Ag9Zn2In in P4/mmm by r2SCAN -> CIELAB lightness 93, CIE 1976 a* coordinate -2, b* 5, C*ab 5
Ba2PdPt4As3 in P-4m2 by r2SCAN -> CIELAB lightness 74, CIE 1976 a* coordinate -7, b* 3, C*ab 8
HfCo2Ga5 in I4/mmm by r2SCAN -> CIELAB lightness 76, CIE 1976 a* coordinate -1, b* 2, C*ab 2
TiPt₂Cu in No. 59 by r2SCAN -> CIELAB lightness 81, CIE 1976 a* coordinate -3, b* 4, C*ab 5
Pd₇InSb₂As₂ in No. 139 by r2SCAN -> CIELAB lightness 85, CIE 1976 a* coordinate -1, b* 3, C*ab 4
BaPdAuSn₂ in No. 129 by r2SCAN -> CIELAB lightness 78, CIE 1976 a* coordinate 5, b* 12, C*ab 13
chrome carbide (Cr₃C₂) in No. 62 by r2SCAN -> CIELAB lightness 80, CIE 1976 a* coordinate -1, b* 3, C*ab 3
V₂RuGa in No. 71 by r2SCAN -> CIELAB lightness 80, CIE 1976 a* coordinate -1, b* 0.00, C*ab 1
Sc₂OsZn in No. 123 by r2SCAN -> CIELAB lightness 75, CIE 1976 a* coordinate -3, b* 2, C*ab 3
TaPt₁₂Sn₃ in No. 123 by r2SCAN -> CIELAB lightness 82, CIE 1976 a* coordinate -2, b* 1, C*ab 3
Mg3Rh2AuIn3 in P-62m by r2SCAN -> CIELAB lightness 76, CIE 1976 a* coordinate 8, b* 2, C*ab 8
TaMo3BeB3 in Amm2 by r2SCAN -> CIELAB lightness 76, CIE 1976 a* coordinate 0.00, b* 3, C*ab 3
Pt4AgZn5 in P4/mmm by r2SCAN -> CIELAB lightness 81, CIE 1976 a* coordinate 0.00, b* 10, C*ab 10
CaPt₃P in No. 99 by r2SCAN -> CIELAB lightness 81, CIE 1976 a* coordinate 3, b* 2, C*ab 3
MgPd₆Ag₅ in No. 65 by r2SCAN -> CIELAB lightness 79, CIE 1976 a* coordinate 0.00, b* 5, C*ab 5
Ga8Al3 in C2/m by r2SCAN -> CIELAB lightness 98, CIE 1976 a* coordinate 0.00, b* 0.00, C*ab 0.00